Computed values

When FeCu2Ga [Fm-3m] (under 6 GPa pressure) is calculated with LAK, the theoretical band gap E_g is 0.00 eV.
When CoGe2 [P42/mnm] is calculated with PBEsol, the B_0 is 123 GPa.
We ran PET-OMat-S+D3(BJ) (machine-learned potential) on H6InGaN2F6 [Cm] (+2% biaxial strain in the (001) plane, other dimensions held) and found that its energy difference ΔE with respect to the unstrained lattice is 2.263 meV/atom and its ⟨σ_∥⟩ (tension positive) is 1.705 GPa.
When cadmium aluminum oxide [P-42m] is calculated with MS-PBEl, the mean atomic volume is 13.5 A^3/atom.
We ran r²SCAN on Mn2Ir [C2/m] (under 3 GPa pressure) and found that its mean atomic volume is 11.7 A^3/atom.
When Cr7Sn [Pm-3] is calculated with PBEsol (remark: doubtful: two programs disagree under PBEsol), the imaginary refractive index (589 nm) is 4.545.
We ran PET-OMat-S+D3(BJ) (machine-learned potential) on ordered MoS0.5Se1.5 [P3m1] (remark: without LO-TO splitting) and found that its highest optical phonon frequency at Γ is 436 1/cm.
We ran PBEsol on Na4CdAs2 [R-3m] and found that its lowest optical phonon frequency at Γ (imaginary shown as negative) is 33.65 1/cm.
We ran HSE06 on B4NP2As [P3m1] and found that its electron effective mass is 0.28 m_0.
When BaPb3 [R-3m] (uniaxial strain ε = +1.5% along [0001]) is calculated with PET-MAD-S 1.6 (machine-learned potential), the energy difference ΔE with respect to the unstrained lattice is 1.063 meV/atom and the uniaxial stress σ (positive in tension) is 0.668 GPa.
We ran MACE-MPA-0 (machine-learned potential) on Sc2CoGaGe [C2/m] (uniaxially strained by -4.5% along [100], zero transverse strain) and found that its energy difference ΔE with respect to the unstrained lattice is 18.71 meV/atom and its uniaxial stress σ (positive in tension) is -8.418 GPa.
We ran v2-sregTM on ZrNbCr2Ge2 [P4mm] and found that its magnetization M is 0.15 μB per atom.